CsCuThSe3 (Cmcm) was studied in DFT (r2SCAN), where its electronic permittivity by r2SCAN equals 5.49.